Computed values

DFT-r2SCAN gives orthorhombic NiRh4Ir (Cmc21) a states at Fermi level with spin-orbit coupling of 1.27 per eV per atom and a cohesive energy with spin-orbit coupling of 5.30 eV/atom. r2SCAN+rVV10 gives BaSrRhP (Amm2) a states at the Fermi level per eV per atom of its element (Ba 5d) of 0.14, a states at the Fermi level per eV per atom of its element (Sr 4d) of 0.073, a states at the Fermi level per eV per atom of its element (Rh 4d) of 0.18 and a states at the Fermi level per eV per atom of its element (P 3p) of 0.091. r2SCAN+rVV10 predicts that monoclinic Tl2InPaS4 (P2/m) has a mean Bader basin volume (Tl) of 31.1 Å³, a mean Bader basin volume (In) of 25.6 Å³, a mean Bader basin volume (Pa) of 19.4 Å³ and a mean Bader basin volume (S) of 28.2 Å³. r2SCAN shifted to the HSE06 gap + SOC gives rhombohedral Rb2K3InPb8 (R-3m) a theoretical onset above band gap of 0.07 eV, an onset of direct absorption at 10 per μm of 0.59 eV, a direct absorption at 589 nm of 53 per μm and an efficiency of an ideal solar cell 0.5 μm thick by direct absorption of 7.3 %.